At the DFT-LDA level, an ordered Cd0.8Zn0.2Se(11-20) slab (space group R3m) (6.3 Å film) (remark: doubtful: it includes the strain energy of another functional's geometry) shows a surface energy of 0.44 J/m².
According to DFT-LDA, neutral Vac_{La} in Ga3La (space group P63/mmc) (24-atom cell) has a DOS near E_F (about ±0.4 eV) of 0.442 states/eV per atom.
At the GGA-PBEsol level, PbSn3Nb2 (space group Fdd2) shows a bulk modulus K of 104 GPa.
At the r2SCAN meta-GGA level, the (10-10) surface of YCoGa (space group P-62m) (6.0 Å film) shows an avg. NN distance r_NN of 2.580 Å, a distance between the top and bottom atomic planes of the slab of 4.638 Å and a separation of the closest pair of atoms of 2.484 Å.